Computed values

Within r2SCAN meta-GGA, Cu3P4S3Br3 [Pnma] is found to have an electron effective mass along b of 2.2 m_0, an electron effective mass along [100] of 2.7 m_0 and an electron effective mass along [001] of 8.5 m_0.

Within r2SCAN meta-GGA, TlSrInF6 [Imma] is found to have a 5p orbital population per In atom (occupied states) of 0.5, a barycentre of the filled part of the In 5p band referenced to the valence band edge Ev of -3.32 eV, a 2p orbital population per F atom (occupied states) of 5.7 and a barycentre of the filled part of the F 2p band referenced to the valence band edge Ev of -2.07 eV.

Sn6TaOF15 [Cc] was studied in r2SCAN meta-GGA, where its conduction-band density-of-states effective mass equals 21 m_0, its effective density of states in the conduction band at 300 K equals 2.4e+21 cm^-3, its CB1–CB2 separation equals 0.00 eV, its hole mass equals 4.6 m_0, its m*_DOS,h equals 6.2 m_0 and its valence band effective density of states Nv at 300 K equals 3.9e+20 cm^-3.

Within r2SCAN meta-GGA, Sc2RhCu [Pmma] is found to have a resistivity–mean free path product along the worst axis of 18.5 ×10⁻¹⁶ Ω m².

Within r2SCAN meta-GGA, Ce3Pb4Sn3 [Cmmm] is found to have a magnetic moment per atom of 0.1 μB per atom.

Within r2SCAN meta-GGA, Ti3SiN [Cmcm] is found to have an interband ε2 at 0.5 eV of 56, an interband ε2 at 0.75 eV of 35, an interband ε2 at 1 eV of 31, an interband ε2 at 1.25 eV of 26, an interband ε2 at 1.5 eV of 24 and an interband ε2 at 2 eV of 17.

Within HSE06 hybrid DFT, Cs2CdBr2F2 [I4/mmm] is found to have a calculated E_gap of 4.6 eV.

Ti5Ga [P-62m] was studied in r2SCAN meta-GGA, where its interband ε2 at 3 eV equals 15 and its interband ε2 at 5 eV equals 6.1.

Sr2NiGa7 [P-4m2] was studied in r2SCAN meta-GGA, where its ⟨q_Bader⟩(Sr) equals 1.36 e, its ⟨q_Bader⟩(Ni) equals -0.45 e and its ⟨q_Bader⟩(Ga) equals -0.32 e.

ZrRu2Si2 [I4/mmm] was studied in r2SCAN meta-GGA, where its mean Zr Bader volume equals 14.4 Å^3, its mean Ru Bader volume equals 18.9 Å^3 and its mean Si Bader volume equals 12.7 Å^3.

Within HSE06 hybrid DFT, Cs2U2O5F2 [C2/m] is found to have a calculated lowest direct bandgap of 3.31 eV.

Within r²SCAN+U+rVV10, CoC2O4·4H2O [P-1] is found to have a ⟨q_Bader⟩(Co) of 1.47 e, a ⟨q_Bader⟩(H) of 0.63 e, a ⟨q_Bader⟩(C) of 1.76 e and a ⟨q_Bader⟩(O) of -1.26 e.

Ba2Sr5Sb3O2 [I4/mmm] was studied in r²SCAN+rVV10, where its magnitude of CQ(O) equals 0.535 MHz and its highest pure quadrupole resonance frequency of oxygen equals 0.160 MHz.

Within HSE06 hybrid DFT, Li3Er3SnS8 [R-3m] (remark: 4f levels left out) is found to have a calculated E_gap of 1.7 eV.

MoPt2Zn [P4/mmm] was studied in r2SCAN meta-GGA, where its mean Mo Bader volume equals 12.9 Å^3, its mean Pt Bader volume equals 17.6 Å^3 and its mean Zn Bader volume equals 10.6 Å^3.

Ba2ZnAlF9 [Pnma] was studied in r2SCAN meta-GGA, where its E_f equals -3.8 eV/atom.